Calculated properties

Calculations on the first transition state in the aqueous oxidation of the Ga-P bond of Ga(OH)2(H2O)-PH2 (a cluster model of GaP) by H2O2 with H3O⁺ (3 further explicit waters, etchant at 1 mol/L, its parts already together, multistep oxidation; at this point: P-O forms, O-O breaks and 2 H transfers) with ωB97M-V/SMD//B3LYP-D4 (remark: probably too high, as this functional overestimates saddles with a long O-O bond) yield a Ga–P(leaving group) Wiberg bond index of 0.93, an IAO charge on the central Ga atom of 1.15 e and a leaving-phosphorus IAO charge of 0.04 e.
With r²SCAN, we obtain for Y on Ta's site in ferroelectric LiTaO3 in R3c a no. of unpaired e⁻ (charge +2) of 0.0, a no. of unpaired e⁻ (charge -1) of 1 and a no. of unpaired e⁻ (charge -2) of 0.0.
Calculations on CH3C(CH)OH* → CH3C(C)OH* + H* on Ir(211) with non-spin-polarized r²SCAN+rVV10//rev-vdW-DF2 in VASP (remark: the same calculation in rev-vdW-DF2 missed its lab check; these minima needn't be the lowest) yield an intrinsic forward barrier from the minimum immediately before the transition state of 0.687 eV and a reverse barrier from the local minimum just after the transition state of 0.477 eV.
With r²SCAN-D4//PBE0-D3(BJ), we obtain for the gas-phase reaction AlMe3 + NH3 → AlMe2(NH2) + CH4 (remark: not checked against measurements) a molar enthalpy of reaction, Δ_rH_m, at 298 K of -104.1 kJ mol⁻¹.
With HSE06 on r²SCAN geometries, we obtain for C2/m β-Ga2O3 with 4.17% Hf-for-Ga substitution (1.6×10²¹ dopants per cm³) (periodic array of neutral dopants, site beside 6 O, at the undoped r2SCAN lattice, site symmetry m, no spin-orbit coupling) (remark: this method missed its lab check) a calculated host band gap change from the same number of free electrons alone (jellium countercharge, no dopant atoms) of -0.168 eV, an upward shift of the absorption onset energy (pristine host, same electron density, uniform neutralising background) of 1.290 eV, a conductivity effective mass of the undoped host with an equal electron concentration in jellium of 0.450 m0 and a bare free-carrier plasmon energy of the impurity-free host with the same number of added electrons in jellium of 2.20 eV.
Calculations on the complexation equilibrium [Pd(H2O)4]²⁺ + Cl⁻ ⇌ [PdCl(H2O)3]⁺ + H2O in water with ωB97M-V/SMD//B3LYP-D4 with 12 explicit outer waters plus a DLPNO-CCSD(T) correction found without them (remark: the same calculation in ωB97M-V/SMD missed its lab check; the method's mean absolute error on like measurements is 2.3 log units; a structure keeps a stray imaginary mode) yield a binding constant expressed as log10 K at 25 °C of 7.9.
With HSE06, we obtain for model 2 of the a-SiO2/a-InGaZnO4 interface with a nearby oxygen vacancy (0.5 Å into the amorphous InGaZnO4 from interface 1) (remark: one site in one model; one charge is only metastable; the glass itself may hold the carrier; includes a wider rearrangement of the stack; a lower structure may be missing; this method missed its lab check) an E(+2/+1) − E_V, with E_V of amorphous InGaZnO4 of 3.08 eV and an E(+2/0) − E_V, with E_V of amorphous InGaZnO4 of 2.80 eV.
Calculations on a pair made of a F-for-O substitution and an interstitial F atom in c-In2O3 (charge +1, spin 1/2, about C1 symmetry, nucleus: In with 6 O at 2.11 to 2.21 Å, 4.52 Å from the atom with the most spin) with PBEsol on HSE06 geometries yield a C_Q(¹¹⁵In) of -116 MHz and a Voronoi spin population of the atom of 0.003 electrons.